We ran r²SCAN on a (11-20) slab of GaAlPAs (space group P3m1, no. 156) (7.9 Å thick layer) and found that its average distance from each atom to its closest neighbor is 2.358 Å, its film thickness (nucleus to nucleus) is 6.462 Å and its shortest interatomic distance is 2.291 Å.